Simulation summary

crystal, symmetry, system, theory, remark, result
IGZO (ZnInGaO₄), No. 160, "Na_In, ordered model, neutral, 1e20 defects/cm³, averaged over directions", HSE06 (partly with r²SCAN force constants) + T-matrix and Boltzmann transport, "the same calculation in r2SCAN missed its lab check; the real, disordered material conducts heat much less well", lattice thermal conductivity at 300 K (free paths limited by boundaries to 20 nm) 4.63 W/(m K); lattice thermal conductivity at 300 K (free paths limited by boundaries to 100 nm) 7.30 W/(m K); lattice thermal conductivity at 300 K (free paths limited by boundaries to 1000 nm) 11.5 W/(m K)
"graphene (free-standing) with a divacancy whose 4 rim atoms are N instead of C, plus one Ne atom", -, in its physisorption well, r²SCAN+rVV10, -, distance from the sheet's mid-plane 2.46 Å; lateral distance from the defect's centre 0.47 Å; Bader charge of Ne -0.01 e; shortest distance from the guest Ne to the sheet's N 3.10 Å; shortest distance from the guest Ne to the sheet's C 3.35 Å; largest displacement of an atom of the sheet 0.02 Å
amorphous Ga₂O₃ (a-Ga₂O₃), -, "O atom (bonded to 3 Ga; 3.69 Å from the defect) at interstitial H (charge -1; as a hydroxyl; nearest metals Ga at 2.5 Å, Ga at 2.5 Å, Ga at 2.7 Å, Ga at 2.9 Å and Ga at 3.1 Å)", r2SCAN, "not checked against measurements; a learned potential made the glass; metals trap two of the electrons; without the cell's charged background, about 0.2 eV higher per unit of positive charge; with the core hole its sign may differ", initial-state O 1s binding-energy shift (relative to its element's mean in the defect-free film) 0.46 eV; initial-state O 1s binding-energy shift (relative to the same atom without the defect) 0.17 eV
protonolysis reaction SiH₂Cl₂(g) + HBr(g) → SiH₂BrCl(g) + HCl(g), -, -, CCSD(T)//ωB97X-D3(BJ), "the same calculation in ωB97M-V missed its lab check on activation energies; its basis overbinds saddles with such heavy atoms, so the barrier is probably too low", "activation enthalpy at 298 K (from separated reactants, singlet path) 149.9 kJ/mol"
GaN (P63mc) with Zr on 2.78% of the Ga sites (1.2×10²¹ cm⁻³), -, "periodic array of neutral dopants, at the undoped r2SCAN lattice, no spin-orbit coupling", LAK on r²SCAN geometries, not checked against measurements, "band velocity relative to the undoped band's (corrected for the array's band folding, at the Fermi surface) 0.94; spectral weight kept by the unfolded band (at the Fermi surface) 90 %; share of the band on Zr (at the Fermi surface) 5.2 %; share of the band on the replaced atom before doping (at the Fermi surface) 1.0 %"
reaction Ru(C2H5)Cp(CO)2* + O* → Ru(C2H5)Cp(CO)* + CO2* on Ru(0001) precovered with 5.0 O per nm², -, 1.59 nm² cell, harmonic transition-state theory on r²SCAN+rVV10//rev-vdW-DF2, "the same calculation in rev-vdW-DF2 missed its lab check on clean surfaces' barriers; the barrier may be too low, as DFT didn't follow the whole path; DFT didn't follow the whole path; may be too fast, as any rise to the separated fragments isn't counted", "log10 of the forward rate constant in s⁻¹ (200 °C, per site at unit coverages) -4.0; log10 of the forward rate constant in s⁻¹ (300 °C, per site at unit coverages) -1.2; log10 of the forward rate constant in s⁻¹ (400 °C, per site at unit coverages) 0.8"
(001)-oriented polar orthorhombic ZrO₂ (space group Pca2_1) between short-circuited titanium-terminated TiN(111) electrodes, -, "8 cation planes thick, rock-salt TiN strained to fit the film, abrupt single-domain model, polarization counted from cubic fluorite, with 1/2 O removed for each outermost cation at its top interface, at the top electrode", spin-polarized r²SCAN+rVV10 on geometries relaxed without spin, "the same calculation in r2SCAN+rVV10 missed its lab check; a band edge is near the Fermi level in r2SCAN+rVV10, so carriers may spill into the film; electrons in the film probably pin an interface's barrier; includes any change in the interface's bonding", change in the electron barrier on polarization switching (pointing away from the electrode minus toward it) 0.60 eV
H_i in the interface region of HfO₂ on Ga-terminated GaAs(001), -, "5.4 Å into the GaAs from interface 2, the lower cation-terminated (001) face of GaAs against HfO2, bonded to 1 As + 1 Ga at charge +1, bonded to 1 Ga at charge -1", TASK, one site in one model; its depth differs with its charge; the same calculation in HSE06 missed its lab check, transition level above valence band of GaAs (+1/-1) 0.77 eV
α-cristobalite SiO₂ cut along the (101) plane and hydroxylated to 4.9 Q³ Si–OH groups per nm², -, "etch step (*NH)2(*O)SiF + HF(g) + HF(g) → (*NH)2SiF2 + *OH + HF(g) (HF breaking the Si-O back bond, with a second HF as the proton's relay; NH in place of two of the site's O neighbours), 1.63 nm² cell", RPBE//r²SCAN+rVV10, r2SCAN+rVV10 missed its lab check on barriers; a higher saddle may lie on the way; the saddle covers only a later part of the step, activation barrier (from the adsorbed state) 2.04 eV; transition-state energy (relative to the separated reactants) 1.28 eV
zirconium trialuminide (Al₃Zr), No. 139, "free-standing 1.94 nm thick (001) film, D023 structure, 13 atomic layers, both faces Al-terminated and cut 2.14 Å above the next Al/Zr layer, 300 K, current along [110]", PBEsol on rescaled r²SCAN geometries, not checked against measurements, ballistic conductance per width 13.0 G₀/nm; ballistic conductance per cross-sectional area 0.522 ×10¹⁵ S/m²; ratio to the bulk's ballistic conductance per area 1.20; ratio to the bulk's conductivity (at the same constant relaxation time) 1.03
4H-carborundum, -, "complex formed by Be replacing Si and vanadium replacing Si, 4H polytype, charge -1, on the Si site with 4 C at 1.88 to 1.89 Å and the Si site with 4 C at 1.89 to 1.90 Å", r2SCAN, -, Bader charge of C (one atom 1.2 Å from the defect's centre) -2.15 e; Bader charge of C (one atom 2.0 Å from the defect's centre) -2.75 e; Bader charge of C (mean over 2 atoms 2.5 Å from the defect's centre) -2.39 e; Bader charge of Si (mean over 2 atoms 2.6 Å from the defect's centre) 2.73 e; Bader charge of C (mean over 2 atoms 2.9 Å from the defect's centre) -2.75 e; Bader charge of C (one atom 3.4 Å from the defect's centre) -2.41 e
platinum dialuminide (PtAl₂), No. 225, "free-standing 1.08 nm thick (100) film, 7 atomic layers, both faces Al-terminated", PBEsol on rescaled r²SCAN geometries, this method missed its lab check on elements' work functions, work function 3.98 eV
amorphous In-Zn oxide (In:Zn = 1:5), -, "O atom (bonded to 1 In and 3 Zn; 2.69 Å from the defect) at an O vacancy (charge 0; the missing O was bonded to 1 In and 3 Zn; nearest metals Zn at 1.6 Å, Zn at 2.1 Å, Zn at 2.3 Å, In at 2.6 Å and Zn at 3.3 Å)", LAK on r²SCAN geometries, such values missed their lab check; a learned potential made the glass, quadrupole coupling C_Q of ¹⁷O 3.00 MHz
reaction Al(CH3CH(CH2)CH3)I* → Al(CH3CH(CH2)CH3)* + I* on Al/Cu-terminated θ-CuAl2(101), -, -, harmonic transition-state theory on rev-vdW-DF2, this method missed its lab check on barriers, "log10 of the forward rate constant in s⁻¹ (200 °C) 9.3; log10 of the forward rate constant in s⁻¹ (300 °C) 9.9; log10 of the forward rate constant in s⁻¹ (400 °C) 10.3; log10 of the backward rate constant in s⁻¹ (300 °C, per site at unit coverages) 9.0"
gaseous IrH(SiH3)2(PF3)3, -, -, ωB97X-D3(BJ), -, dipole moment 1.87 D
m-zirconium oxide, -, "Se_O, on the O site with 3 Zr neighbours at a mean 2.09 Å, net spin 1 μB at charge +3 and 0 μB at charge +2", r2SCAN, it has rearranged away from the named sites; one charge is never the lowest (negative U); this method missed its lab check, transition level above valence band (+3/+2) 0.71 eV; transition level below conduction band (+3/+2) 3.44 eV